First-principles data

DD-PBE0 gives F at an interstitial site in low-density amorphous InGaZnO4, ρ = 4.75 g cm⁻³ (site of a twofold-coordinated fluoride anion at charge -1, F–In distances of 2.16 and 2.24 Å, Fermi energy at the conduction band edge, with respect to ½F2) (remark: a learned potential made the glass; not checked against measurements; one site in one model) a defect formation energy E^f[X^q] for q = -1 of -4.03 eV.